Calculations on Mn2Co3Si (manganese cobalt silicide) [Cmmm] (under biaxial strain of +3% in the (001) plane) with PBEsol yield a calculated band gap of 0.0 eV.
Calculations on simple cubic Sn with PBEsol (remark: doubtful) yield a mean Fermi velocity of 13.37 10⁵ m/s, an elastic constant C11 of 134.0 GPa and an elastic constant C12 of 14.15 GPa.
Calculations on VMo2S4 (vanadium molybdenum sulfide) [C2/m] with r2SCAN yield a density of states within about 0.2 eV of the Fermi level of 0.346 states/eV per atom, a spin polarisation near the Fermi level of 27.69 % and a largest spin moment on one atom of 2.238 μB.
With HSE06, we obtain for Hf3SnS5Se3 [P3m1] (remark: doubtful: it includes the strain energy of another functional's geometry) an energy of formation of -1.4 eV per atom.
With r2SCAN, we obtain for Au2InSn2 intermetallic [P6_3/mmc] a volume of 24 Å³ per atom.
With r2SCAN, we obtain for Sc3In2N5 [Immm] (+3% biaxial strain in the (100) plane) a lowest optical phonon at the zone centre (negative if imaginary) of 102.5 cm⁻¹.
With HSE06, we obtain for Cd2Zn3Se5 [I-4m2] a mean electron mass of 0.12 electron masses.
With TM, we obtain for Ga3Se3S [R-3m] an energy of formation of -0.5 eV per atom.
With r2SCAN, we obtain for SnHgS2 (tin mercury sulfide) [R-3m] (at 1.5 gigapascals) a lattice constant a of 4.004 Å, a lattice constant c of 19.11 Å, a density of 7.202 g/cm³, a mean distance to the nearest neighbour of 2.806 Å and a mean distance from the Hg site to its 6 nearest neighbours of 2.808 Å.
With r2SCAN, we obtain for Hf3PO [Cmcm] (cell parameters taken from Hf3PN) a mean distance to the nearest neighbour of 2.335 Å and a mean distance from the O site to its 6 nearest neighbours of 2.298 Å.
With LDA, we obtain for In2Sb2Se3Te3 [P2/m] a density of states within about 0.2 eV of the Fermi level of 0.288 states/eV per atom.
With HSE06, we obtain for SrSnS3 (strontium tin sulfide) [Cmcm] a volume of 23 Å³ per atom.